Relaxed structures from a DFT study of CH2CCH2 adsorbed on Ir(111) precovered with 6.2 CH3C per nm²

They can include metastable forms and reference structures, such as a clean host or a free molecule. Learned potentials proposed many of the starting structures, and made any amorphous part.

A slab (C20H30Ir150), relaxed in rev-vdW-DF2 with the first 100 atoms held:
200
Lattice="13.643 0 0 -6.8215 11.8152 0 0 0 27.5" pbc="T T F"
Ir 1.364 0.788 6
Ir 4.093 0.788 6
Ir 6.821 0.788 6
Ir 9.55 0.788 6
Ir 12.279 0.788 6
Ir 0 3.151 6
Ir 2.729 3.151 6
Ir 5.457 3.151 6
Ir 8.186 3.151 6
Ir 10.914 3.151 6
Ir -1.364 5.514 6
Ir 1.364 5.514 6
Ir 4.093 5.514 6
Ir 6.822 5.514 6
Ir 9.55 5.514 6
Ir -2.729 7.877 6
Ir 0 7.877 6
Ir 2.729 7.877 6
Ir 5.457 7.877 6
Ir 8.186 7.877 6
Ir -4.093 10.24 6
Ir -1.364 10.24 6
Ir 1.364 10.24 6
Ir 4.093 10.24 6
Ir 6.822 10.24 6
Ir 0 0 8.228
Ir 2.729 0 8.228
Ir 5.457 0 8.228
Ir 8.186 0 8.228
Ir 10.914 0 8.228
Ir -1.364 2.363 8.228
Ir 1.364 2.363 8.228
Ir 4.093 2.363 8.228
Ir 6.822 2.363 8.228
Ir 9.55 2.363 8.228
Ir -2.729 4.726 8.228
Ir 0 4.726 8.228
Ir 2.729 4.726 8.228
Ir 5.457 4.726 8.228
Ir 8.186 4.726 8.228
Ir -4.093 7.089 8.228
Ir -1.364 7.089 8.228
Ir 1.364 7.089 8.228
Ir 4.093 7.089 8.228
Ir 6.821 7.089 8.228
Ir -5.457 9.452 8.228
Ir -2.729 9.452 8.228
Ir 0 9.452 8.228
Ir 2.729 9.452 8.228
Ir 5.457 9.452 8.228
Ir 0 1.575 10.456
Ir 2.729 1.575 10.456
Ir 5.457 1.575 10.456
Ir 8.186 1.575 10.456
Ir 10.914 1.575 10.456
Ir -1.364 3.938 10.456
Ir 1.364 3.938 10.456
Ir 4.093 3.938 10.456
Ir 6.822 3.938 10.456
Ir 9.55 3.938 10.456
Ir -2.729 6.301 10.456
Ir 0 6.301 10.456
Ir 2.729 6.301 10.456
Ir 5.457 6.301 10.456
Ir 8.186 6.301 10.456
Ir -4.093 8.665 10.456
Ir -1.364 8.665 10.456
Ir 1.364 8.665 10.456
Ir 4.093 8.665 10.456
Ir 6.821 8.665 10.456
Ir -5.457 11.027 10.456
Ir -2.729 11.027 10.456
Ir 0 11.027 10.456
Ir 2.729 11.027 10.456
Ir 5.457 11.027 10.456
Ir 1.364 0.788 12.684
Ir 4.093 0.788 12.684
Ir 6.821 0.788 12.684
Ir 9.55 0.788 12.684
Ir 12.279 0.788 12.684
Ir 0 3.151 12.684
Ir 2.729 3.151 12.684
Ir 5.457 3.151 12.684
Ir 8.186 3.151 12.684
Ir 10.914 3.151 12.684
Ir -1.364 5.514 12.684
Ir 1.364 5.514 12.684
Ir 4.093 5.514 12.684
Ir 6.822 5.514 12.684
Ir 9.55 5.514 12.684
Ir -2.729 7.877 12.684
Ir 0 7.877 12.684
Ir 2.729 7.877 12.684
Ir 5.457 7.877 12.684
Ir 8.186 7.877 12.684
Ir -4.093 10.24 12.684
Ir -1.364 10.24 12.684
Ir 1.364 10.24 12.684
Ir 4.093 10.24 12.684
Ir 6.822 10.24 12.684
Ir 0.002 0.004 14.878
Ir 8.178 0.005 14.89
Ir 10.908 0.003 14.925
Ir 1.362 2.357 14.908
Ir 4.085 2.368 14.89
Ir 6.815 2.365 14.925
Ir 9.552 2.367 14.878
Ir 12.259 2.355 14.878
Ir -0.008 4.731 14.89
Ir 2.722 4.729 14.925
Ir 5.459 4.73 14.878
Ir 8.166 4.718 14.879
Ir 10.912 4.72 14.908
Ir -1.371 7.091 14.925
Ir 1.366 7.093 14.878
Ir 4.073 7.081 14.878
Ir 6.819 7.083 14.908
Ir 9.542 7.094 14.89
Ir -0.02 9.444 14.879
Ir 2.726 9.446 14.908
Ir -2.727 9.456 14.878
Ir 5.449 9.457 14.89
Ir 8.179 9.455 14.925
Ir -4.113 11.808 14.879
Ir -1.367 11.809 14.908
Ir 10.914 1.627 17.138
Ir 6.821 3.99 17.138
Ir 2.728 6.354 17.138
Ir -1.365 8.716 17.139
Ir -5.458 11.08 17.138
Ir 5.498 1.518 17.182
Ir -0.048 1.599 17.159
Ir 2.816 1.573 17.174
Ir 8.183 1.564 17.238
Ir -1.277 3.936 17.174
Ir 1.405 3.881 17.182
Ir 4.09 3.927 17.239
Ir 9.502 3.962 17.159
Ir -2.688 6.244 17.183
Ir -0.003 6.29 17.239
Ir 5.409 6.325 17.159
Ir 8.274 6.299 17.174
Ir 6.862 8.607 17.182
Ir -4.096 8.653 17.238
Ir 1.316 8.688 17.159
Ir 4.181 8.662 17.174
Ir 0.088 11.025 17.174
Ir 2.77 10.97 17.182
Ir 5.454 11.016 17.239
Ir -2.777 11.051 17.159
C 0.046 0.042 18.45
C 9.596 2.404 18.45
C 1.411 7.13 18.45
C -2.683 9.493 18.45
C 6.802 0.741 18.504
C 2.708 3.104 18.504
C 5.504 4.767 18.45
C -1.384 5.467 18.504
C 8.166 7.831 18.504
C 4.073 10.193 18.504
C 0.139 0.069 19.938
C 9.689 2.432 19.938
C 5.597 4.793 19.938
C 1.504 7.157 19.938
C -2.59 9.52 19.938
C 6.718 0.715 19.992
C 2.625 3.078 19.991
C -1.467 5.441 19.992
C 8.081 7.805 19.992
C 3.989 10.166 19.992
H 5.753 0.288 20.312
H 1.104 0.499 20.252
H 9.617 1.411 20.349
H 1.661 2.651 20.312
H 10.653 2.862 20.253
H 5.527 3.772 20.349
H -2.43 5.014 20.313
H 6.562 5.223 20.252
H 1.432 6.136 20.349
H 7.116 7.379 20.311
H 2.469 7.586 20.252
H -2.662 8.499 20.349
H 3.025 9.74 20.312
H -1.625 9.949 20.253
H 6.889 10.863 20.349
H 7.53 0.106 20.423
H 12.969 0.676 20.372
H 6.792 1.735 20.404
H 3.438 2.469 20.423
H 8.875 3.039 20.371
H 2.7 4.098 20.404
H -0.653 4.833 20.423
H 4.784 5.401 20.372
H -1.393 6.462 20.404
H 8.892 7.194 20.423
H 0.691 7.765 20.372
H 8.156 8.825 20.404
H 4.801 9.556 20.422
H -3.403 10.128 20.371
H 4.065 11.186 20.405

A slab (C20H30Ir150), relaxed in rev-vdW-DF2 with the first 100 atoms held:
200
Lattice="13.643 0 0 -6.8215 11.8152 0 0 0 27.5" pbc="T T F"
Ir 1.364 0.788 6
Ir 4.093 0.788 6
Ir 6.821 0.788 6
Ir 9.55 0.788 6
Ir 12.279 0.788 6
Ir 0 3.151 6
Ir 2.729 3.151 6
Ir 5.457 3.151 6
Ir 8.186 3.151 6
Ir 10.914 3.151 6
Ir -1.364 5.514 6
Ir 1.364 5.514 6
Ir 4.093 5.514 6
Ir 6.822 5.514 6
Ir 9.55 5.514 6
Ir -2.729 7.877 6
Ir 0 7.877 6
Ir 2.729 7.877 6
Ir 5.457 7.877 6
Ir 8.186 7.877 6
Ir -4.093 10.24 6
Ir -1.364 10.24 6
Ir 1.364 10.24 6
Ir 4.093 10.24 6
Ir 6.822 10.24 6
Ir 0 0 8.228
Ir 2.729 0 8.228
Ir 5.457 0 8.228
Ir 8.186 0 8.228
Ir 10.914 0 8.228
Ir -1.364 2.363 8.228
Ir 1.364 2.363 8.228
Ir 4.093 2.363 8.228
Ir 6.822 2.363 8.228
Ir 9.55 2.363 8.228
Ir -2.729 4.726 8.228
Ir 0 4.726 8.228
Ir 2.729 4.726 8.228
Ir 5.457 4.726 8.228
Ir 8.186 4.726 8.228
Ir -4.093 7.089 8.228
Ir -1.364 7.089 8.228
Ir 1.364 7.089 8.228
Ir 4.093 7.089 8.228
Ir 6.821 7.089 8.228
Ir -5.457 9.452 8.228
Ir -2.729 9.452 8.228
Ir 0 9.452 8.228
Ir 2.729 9.452 8.228
Ir 5.457 9.452 8.228
Ir 0 1.575 10.456
Ir 2.729 1.575 10.456
Ir 5.457 1.575 10.456
Ir 8.186 1.575 10.456
Ir 10.914 1.575 10.456
Ir -1.364 3.938 10.456
Ir 1.364 3.938 10.456
Ir 4.093 3.938 10.456
Ir 6.822 3.938 10.456
Ir 9.55 3.938 10.456
Ir -2.729 6.301 10.456
Ir 0 6.301 10.456
Ir 2.729 6.301 10.456
Ir 5.457 6.301 10.456
Ir 8.186 6.301 10.456
Ir -4.093 8.665 10.456
Ir -1.364 8.665 10.456
Ir 1.364 8.665 10.456
Ir 4.093 8.665 10.456
Ir 6.821 8.665 10.456
Ir -5.457 11.027 10.456
Ir -2.729 11.027 10.456
Ir 0 11.027 10.456
Ir 2.729 11.027 10.456
Ir 5.457 11.027 10.456
Ir 1.364 0.788 12.684
Ir 4.093 0.788 12.684
Ir 6.821 0.788 12.684
Ir 9.55 0.788 12.684
Ir 12.279 0.788 12.684
Ir 0 3.151 12.684
Ir 2.729 3.151 12.684
Ir 5.457 3.151 12.684
Ir 8.186 3.151 12.684
Ir 10.914 3.151 12.684
Ir -1.364 5.514 12.684
Ir 1.364 5.514 12.684
Ir 4.093 5.514 12.684
Ir 6.822 5.514 12.684
Ir 9.55 5.514 12.684
Ir -2.729 7.877 12.684
Ir 0 7.877 12.684
Ir 2.729 7.877 12.684
Ir 5.457 7.877 12.684
Ir 8.186 7.877 12.684
Ir -4.093 10.24 12.684
Ir -1.364 10.24 12.684
Ir 1.364 10.24 12.684
Ir 4.093 10.24 12.684
Ir 6.822 10.24 12.684
Ir 0 0.007 14.907
Ir 2.736 0.003 14.918
Ir 5.45 0.002 14.918
Ir 8.186 0.004 14.906
Ir 1.362 2.36 14.914
Ir 4.092 2.38 14.869
Ir 6.825 2.36 14.913
Ir 9.56 2.367 14.914
Ir 12.269 2.367 14.912
Ir 0.007 4.725 14.874
Ir 2.733 4.726 14.906
Ir 5.454 4.724 14.906
Ir 8.176 4.725 14.873
Ir 10.913 4.721 14.927
Ir -1.36 7.082 14.884
Ir 1.363 7.092 14.911
Ir 4.091 7.09 14.868
Ir 6.821 7.095 14.911
Ir 9.546 7.082 14.886
Ir 0.005 9.448 14.872
Ir 8.179 9.448 14.871
Ir -2.729 9.473 14.892
Ir 2.727 9.457 14.903
Ir 5.459 9.452 14.902
Ir 4.092 11.811 14.876
Ir 4.091 3.905 17.126
Ir 1.358 3.975 17.147
Ir 6.828 3.977 17.146
Ir -0.009 6.298 17.137
Ir 2.722 6.3 17.149
Ir 8.191 6.299 17.138
Ir -2.73 6.371 17.073
Ir 1.353 8.672 17.149
Ir 4.091 8.667 17.146
Ir 6.837 8.676 17.146
Ir -2.727 10.988 17.066
Ir 2.755 11.014 17.141
Ir 5.435 11.012 17.143
Ir 0.062 1.537 17.159
Ir 8.122 1.536 17.163
Ir 5.463 6.297 17.153
Ir -4.054 8.636 17.165
Ir -1.399 8.637 17.16
Ir 2.722 1.57 17.273
Ir 5.459 1.567 17.276
Ir 10.915 1.59 17.252
Ir -1.379 3.924 17.261
Ir 9.564 3.924 17.258
Ir -5.453 11.036 17.262
Ir -0.005 11.035 17.258
C 4.096 7.087 18.412
C 4.094 2.438 18.515
C 0.051 4.772 18.462
C 8.138 4.773 18.46
C -0.023 9.372 18.453
C 8.217 9.372 18.455
C 4.095 11.742 18.461
C 1.323 0.8 18.552
C 6.854 0.798 18.55
C 10.91 3.147 18.571
C 0.179 4.89 19.943
C 8.009 4.889 19.941
C 4.094 7.095 19.905
C -0.028 9.229 19.937
C 8.222 9.23 19.939
C 4.095 11.573 19.942
C 1.23 0.833 20.035
C 6.952 0.83 20.034
C 4.092 2.625 19.992
C 10.912 3.141 20.057
H 1.113 5.421 20.196
H 7.074 5.417 20.195
H -0.035 8.162 20.212
H 8.232 8.162 20.215
H 4.097 10.499 20.195
H 3.198 3.192 20.302
H 4.983 3.194 20.303
H 4.096 6.063 20.296
H 3.197 7.613 20.286
H 4.99 7.616 20.287
H 10.024 0.221 20.395
H 11.807 0.224 20.395
H 0.326 0.301 20.375
H 7.859 0.302 20.372
H 1.179 1.871 20.401
H 7 1.869 20.4
H 10.02 2.623 20.447
H 11.805 2.625 20.445
H 0.203 3.896 20.421
H 7.988 3.895 20.419
H -0.668 5.456 20.365
H 8.855 5.457 20.365
H -4.526 9.707 20.375
H -0.923 9.704 20.373
H 0.87 9.697 20.377
H 7.324 9.695 20.379
H 2.104 0.347 20.499
H 6.081 0.341 20.501
H 4.093 1.658 20.524
H 10.911 4.17 20.452

A slab (C20H30Ir150), relaxed in rev-vdW-DF2 with the first 100 atoms held:
200
Lattice="13.643 0 0 -6.8215 11.8152 0 0 0 27.5" pbc="T T F"
Ir 1.364 0.788 6
Ir 4.093 0.788 6
Ir 6.821 0.788 6
Ir 9.55 0.788 6
Ir 12.279 0.788 6
Ir 0 3.151 6
Ir 2.729 3.151 6
Ir 5.457 3.151 6
Ir 8.186 3.151 6
Ir 10.914 3.151 6
Ir -1.364 5.514 6
Ir 1.364 5.514 6
Ir 4.093 5.514 6
Ir 6.822 5.514 6
Ir 9.55 5.514 6
Ir -2.729 7.877 6
Ir 0 7.877 6
Ir 2.729 7.877 6
Ir 5.457 7.877 6
Ir 8.186 7.877 6
Ir -4.093 10.24 6
Ir -1.364 10.24 6
Ir 1.364 10.24 6
Ir 4.093 10.24 6
Ir 6.822 10.24 6
Ir 0 0 8.228
Ir 2.729 0 8.228
Ir 5.457 0 8.228
Ir 8.186 0 8.228
Ir 10.914 0 8.228
Ir -1.364 2.363 8.228
Ir 1.364 2.363 8.228
Ir 4.093 2.363 8.228
Ir 6.822 2.363 8.228
Ir 9.55 2.363 8.228
Ir -2.729 4.726 8.228
Ir 0 4.726 8.228
Ir 2.729 4.726 8.228
Ir 5.457 4.726 8.228
Ir 8.186 4.726 8.228
Ir -4.093 7.089 8.228
Ir -1.364 7.089 8.228
Ir 1.364 7.089 8.228
Ir 4.093 7.089 8.228
Ir 6.821 7.089 8.228
Ir -5.457 9.452 8.228
Ir -2.729 9.452 8.228
Ir 0 9.452 8.228
Ir 2.729 9.452 8.228
Ir 5.457 9.452 8.228
Ir 0 1.575 10.456
Ir 2.729 1.575 10.456
Ir 5.457 1.575 10.456
Ir 8.186 1.575 10.456
Ir 10.914 1.575 10.456
Ir -1.364 3.938 10.456
Ir 1.364 3.938 10.456
Ir 4.093 3.938 10.456
Ir 6.822 3.938 10.456
Ir 9.55 3.938 10.456
Ir -2.729 6.301 10.456
Ir 0 6.301 10.456
Ir 2.729 6.301 10.456
Ir 5.457 6.301 10.456
Ir 8.186 6.301 10.456
Ir -4.093 8.665 10.456
Ir -1.364 8.665 10.456
Ir 1.364 8.665 10.456
Ir 4.093 8.665 10.456
Ir 6.821 8.665 10.456
Ir -5.457 11.027 10.456
Ir -2.729 11.027 10.456
Ir 0 11.027 10.456
Ir 2.729 11.027 10.456
Ir 5.457 11.027 10.456
Ir 1.364 0.788 12.684
Ir 4.093 0.788 12.684
Ir 6.821 0.788 12.684
Ir 9.55 0.788 12.684
Ir 12.279 0.788 12.684
Ir 0 3.151 12.684
Ir 2.729 3.151 12.684
Ir 5.457 3.151 12.684
Ir 8.186 3.151 12.684
Ir 10.914 3.151 12.684
Ir -1.364 5.514 12.684
Ir 1.364 5.514 12.684
Ir 4.093 5.514 12.684
Ir 6.822 5.514 12.684
Ir 9.55 5.514 12.684
Ir -2.729 7.877 12.684
Ir 0 7.877 12.684
Ir 2.729 7.877 12.684
Ir 5.457 7.877 12.684
Ir 8.186 7.877 12.684
Ir -4.093 10.24 12.684
Ir -1.364 10.24 12.684
Ir 1.364 10.24 12.684
Ir 4.093 10.24 12.684
Ir 6.822 10.24 12.684
Ir 8.187 0.009 14.918
Ir 1.364 2.365 14.88
Ir 4.096 2.366 14.917
Ir 6.829 2.359 14.918
Ir 9.542 2.357 14.918
Ir 12.275 2.364 14.915
Ir -2.728 4.725 14.917
Ir -0.003 4.727 14.889
Ir 2.73 4.725 14.887
Ir 5.456 4.722 14.916
Ir 8.184 4.74 14.867
Ir -1.366 7.09 14.88
Ir 1.362 7.092 14.889
Ir 4.091 7.089 14.88
Ir 6.827 7.092 14.901
Ir 9.545 7.09 14.9
Ir -5.459 9.453 14.869
Ir -2.732 9.457 14.9
Ir 0.002 9.452 14.917
Ir 2.725 9.455 14.915
Ir 5.459 9.453 14.9
Ir -6.822 11.814 14.9
Ir -4.093 11.809 14.901
Ir -1.378 11.81 14.867
Ir 4.104 11.809 14.868
Ir 0.022 1.557 17.147
Ir 8.186 1.575 17.074
Ir 1.361 3.986 17.149
Ir 2.686 6.28 17.149
Ir 8.185 6.268 17.124
Ir 4.121 8.655 17.148
Ir 6.815 8.665 17.149
Ir -5.46 11.033 17.149
Ir -2.7 11.046 17.124
Ir 5.431 11.043 17.128
Ir 2.707 1.556 17.152
Ir -1.394 3.92 17.178
Ir 4.12 3.923 17.176
Ir -2.734 6.333 17.151
Ir 0.045 6.276 17.154
Ir 5.464 6.33 17.152
Ir -4.085 8.661 17.154
Ir -1.394 8.654 17.151
Ir 1.365 8.701 17.179
Ir 5.452 1.589 17.265
Ir 10.916 1.59 17.264
Ir 6.808 3.936 17.265
Ir 9.559 3.934 17.267
Ir 0.008 11.023 17.266
Ir 2.718 11.02 17.264
C 1.365 2.389 18.408
C -1.338 7.075 18.409
C 4.071 7.075 18.408
C -5.454 9.45 18.411
C 5.403 3.183 18.544
C 10.959 3.182 18.545
C 8.185 4.797 18.509
C 1.36 10.188 18.545
C -1.426 11.78 18.509
C 4.156 11.78 18.506
C 1.364 2.397 19.901
C -1.326 7.076 19.902
C 4.063 7.074 19.901
C -5.455 9.45 19.905
C 5.336 3.224 20.029
C 11.035 3.225 20.029
C 8.183 4.994 19.985
C 1.363 10.111 20.03
C -1.596 11.684 19.985
C 4.327 11.685 19.982
H 4.286 0.357 20.29
H 12.088 0.358 20.287
H 1.367 1.365 20.294
H 0.474 2.922 20.284
H 2.253 2.927 20.283
H 7.289 5.563 20.291
H 9.074 5.566 20.293
H -1.304 6.044 20.29
H 4.047 6.041 20.285
H -2.223 7.587 20.295
H -0.428 7.593 20.28
H 3.164 7.586 20.282
H 4.959 7.587 20.293
H 8.187 8.416 20.289
H -4.559 9.967 20.29
H 7.292 9.968 20.288
H -1.645 10.626 20.293
H 4.374 10.628 20.292
H 4.428 2.716 20.392
H 11.945 2.719 20.387
H 5.316 4.264 20.39
H 11.055 4.266 20.387
H 0.47 9.581 20.396
H 2.255 9.575 20.392
H 6.06 0.35 20.523
H 10.314 0.352 20.518
H 6.21 2.723 20.478
H 10.164 2.723 20.484
H 8.184 4.031 20.523
H 1.368 11.12 20.476

A slab (C20H30Ir150), relaxed in rev-vdW-DF2 with the first 100 atoms held:
200
Lattice="13.643 0 0 -6.8215 11.8152 0 0 0 27.5" pbc="T T F"
Ir 1.364 0.788 6
Ir 4.093 0.788 6
Ir 6.821 0.788 6
Ir 9.55 0.788 6
Ir 12.279 0.788 6
Ir 0 3.151 6
Ir 2.729 3.151 6
Ir 5.457 3.151 6
Ir 8.186 3.151 6
Ir 10.914 3.151 6
Ir -1.364 5.514 6
Ir 1.364 5.514 6
Ir 4.093 5.514 6
Ir 6.822 5.514 6
Ir 9.55 5.514 6
Ir -2.729 7.877 6
Ir 0 7.877 6
Ir 2.729 7.877 6
Ir 5.457 7.877 6
Ir 8.186 7.877 6
Ir -4.093 10.24 6
Ir -1.364 10.24 6
Ir 1.364 10.24 6
Ir 4.093 10.24 6
Ir 6.822 10.24 6
Ir 0 0 8.228
Ir 2.729 0 8.228
Ir 5.457 0 8.228
Ir 8.186 0 8.228
Ir 10.914 0 8.228
Ir -1.364 2.363 8.228
Ir 1.364 2.363 8.228
Ir 4.093 2.363 8.228
Ir 6.822 2.363 8.228
Ir 9.55 2.363 8.228
Ir -2.729 4.726 8.228
Ir 0 4.726 8.228
Ir 2.729 4.726 8.228
Ir 5.457 4.726 8.228
Ir 8.186 4.726 8.228
Ir -4.093 7.089 8.228
Ir -1.364 7.089 8.228
Ir 1.364 7.089 8.228
Ir 4.093 7.089 8.228
Ir 6.821 7.089 8.228
Ir -5.457 9.452 8.228
Ir -2.729 9.452 8.228
Ir 0 9.452 8.228
Ir 2.729 9.452 8.228
Ir 5.457 9.452 8.228
Ir 0 1.575 10.456
Ir 2.729 1.575 10.456
Ir 5.457 1.575 10.456
Ir 8.186 1.575 10.456
Ir 10.914 1.575 10.456
Ir -1.364 3.938 10.456
Ir 1.364 3.938 10.456
Ir 4.093 3.938 10.456
Ir 6.822 3.938 10.456
Ir 9.55 3.938 10.456
Ir -2.729 6.301 10.456
Ir 0 6.301 10.456
Ir 2.729 6.301 10.456
Ir 5.457 6.301 10.456
Ir 8.186 6.301 10.456
Ir -4.093 8.665 10.456
Ir -1.364 8.665 10.456
Ir 1.364 8.665 10.456
Ir 4.093 8.665 10.456
Ir 6.821 8.665 10.456
Ir -5.457 11.027 10.456
Ir -2.729 11.027 10.456
Ir 0 11.027 10.456
Ir 2.729 11.027 10.456
Ir 5.457 11.027 10.456
Ir 1.364 0.788 12.684
Ir 4.093 0.788 12.684
Ir 6.821 0.788 12.684
Ir 9.55 0.788 12.684
Ir 12.279 0.788 12.684
Ir 0 3.151 12.684
Ir 2.729 3.151 12.684
Ir 5.457 3.151 12.684
Ir 8.186 3.151 12.684
Ir 10.914 3.151 12.684
Ir -1.364 5.514 12.684
Ir 1.364 5.514 12.684
Ir 4.093 5.514 12.684
Ir 6.822 5.514 12.684
Ir 9.55 5.514 12.684
Ir -2.729 7.877 12.684
Ir 0 7.877 12.684
Ir 2.729 7.877 12.684
Ir 5.457 7.877 12.684
Ir 8.186 7.877 12.684
Ir -4.093 10.24 12.684
Ir -1.364 10.24 12.684
Ir 1.364 10.24 12.684
Ir 4.093 10.24 12.684
Ir 6.822 10.24 12.684
Ir 0.002 0.009 14.877
Ir 2.724 0.013 14.881
Ir 5.456 0.001 14.928
Ir 8.185 0.016 14.876
Ir -1.362 2.358 14.913
Ir 1.359 2.36 14.905
Ir 4.093 2.365 14.874
Ir 6.811 2.355 14.881
Ir 9.551 2.355 14.906
Ir 0.002 4.728 14.869
Ir 2.724 4.728 14.899
Ir 5.461 4.724 14.92
Ir 8.175 4.734 14.887
Ir 10.909 4.731 14.92
Ir -4.086 7.087 14.883
Ir -1.381 7.076 14.884
Ir 1.37 7.083 14.896
Ir 4.082 7.082 14.872
Ir 6.816 7.092 14.919
Ir -2.728 9.447 14.899
Ir 8.167 9.446 14.887
Ir 0.006 9.457 14.904
Ir 2.73 9.457 14.928
Ir 5.452 9.452 14.918
Ir 4.089 11.804 14.91
Ir 0.04 1.542 17.145
Ir 2.727 1.564 17.135
Ir 5.469 1.618 17.148
Ir 8.15 1.577 17.143
Ir 1.353 3.95 17.146
Ir -2.732 6.348 17.14
Ir 2.768 6.314 17.123
Ir 1.347 8.609 17.078
Ir 6.852 8.683 17.064
Ir -5.392 10.995 17.149
Ir 10.937 1.635 17.173
Ir -1.375 3.942 17.248
Ir 4.052 3.931 17.153
Ir 9.577 3.901 17.174
Ir 6.883 3.95 17.165
Ir -0.009 6.349 17.153
Ir 8.181 6.286 17.249
Ir -4.128 8.684 17.17
Ir -1.307 8.668 17.183
Ir -2.726 10.993 17.182
Ir -0.011 11.025 17.247
Ir 5.477 6.286 17.271
Ir 4.097 8.681 17.276
Ir 2.745 11.03 17.26
Ir 5.446 11.023 17.25
C 0.101 0.002 18.443
C 4.083 2.354 18.416
C 0.052 4.782 18.444
C 8.173 0.071 18.493
C 10.877 3.145 18.517
C 6.84 5.44 18.536
C 4.038 7.046 18.511
C -4.042 7.131 18.459
C -1.414 10.206 18.5
C 4.105 10.254 18.576
C 0.258 0.07 19.926
C 4.045 2.323 19.907
C 0.157 4.845 19.931
C -3.936 7.164 19.945
C 8.127 0.216 19.975
C 10.8 3.132 20.004
C 6.859 5.313 20.018
C 3.874 6.93 19.986
C -1.512 10.167 19.987
C 4.13 10.266 20.061
H 1.184 0.612 20.178
H 1.082 5.367 20.223
H -2.97 7.599 20.247
H 9.031 0.723 20.345
H 7.251 0.818 20.269
H 3.958 1.284 20.268
H 9.839 2.704 20.335
H 4.964 2.762 20.331
H 3.177 2.894 20.282
H 7.741 4.736 20.343
H 3.818 5.868 20.278
H 2.941 7.423 20.306
H -2.478 9.734 20.291
H 13.05 0.598 20.389
H 11.619 2.534 20.438
H 0.178 3.829 20.361
H 10.873 4.155 20.408
H 5.958 4.786 20.372
H -0.699 5.393 20.36
H 9.645 6.145 20.363
H 8.896 7.769 20.385
H -0.701 9.557 20.421
H 5.019 9.735 20.438
H 7.143 10.874 20.362
H -1.45 11.183 20.411
H 4.163 11.299 20.442
H 6.89 6.302 20.505
H 4.716 7.393 20.527
H 3.235 9.775 20.474
H 1.237 11.049 20.471
